{"formula": "BaPd", "sg": "Cmcm", "case": "(010) surface", "xc": "GGA-PBE", "γ_surf [J m⁻²]": 0.28}
{"formula": "Ti2Ge3Se", "sg": "Cmcm", "case": "(010) surface", "xc": "r²SCAN", "γ_surf [J m⁻²]": 0.34}
{"formula": "CuRaP", "sg": "P6₃/mmc, no. 194", "case": "(101̄2)-oriented surface", "xc": "r2SCAN+rVV10", "γ_surf [J m⁻²]": 0.71}
{"formula": "Nb₂CH₂", "sg": "P3̄m1, no. 164", "case": "(0001)-oriented surface", "xc": "r²SCAN", "γ_surf [J m⁻²]": 1.04}